TmAu (Pm-3m), on the lattice of TmHg
functional: r2SCAN meta-GGA
magnetic moment: 0.75 μB per atom

Co2BaAsPO8 (#146)
functional: r2SCAN meta-GGA
magnetic moment: 0.46 μB per atom

FeCo2CSn (P4/mmm), +2.25% shear strain between [001] and [110]
functional: DFT (PBE)
magnetic moment: 0.49 μB per atom

CrSr4O6 (#15)
functional: r2SCAN meta-GGA
magnetic moment: 0.18 μB per atom